DFT results

Q: What does HSE06 give for In_Si in hexagonal LaZnSi (space group P6₃/mmc) (1 in 12) (remark: doubtful: it includes the strain energy of another functional's geometry)?
A: The substitution energy is 0.95 eV.

Q: What does HISS give for a thin film exposing the (110) face of Zr₃AlN (about 10 Å thick, with Ga for the outermost Al)?
A: The work function is 3.24 eV.

Task: estimate the HSE06 result for orthorhombic Rb₃NbS₂Te₂ (space group Fmm2).
Answer: volume 39.8 Å³/atom

Q: What does PET-OMat-S (machine-learned potential) give for hexagonal Sc₃IrGa₂Al₃ (10-10) (space group P-62m) (23.0 Å film)?
A: The specific surface energy is 1.45 J m-2.